crystal & space group & functional & total magnetic moment per atom [μ_B/atom] \\
\hline
RuCo$_3$ & P$\bar{6}$m2 & GGA-PBEsol & 0.99 \\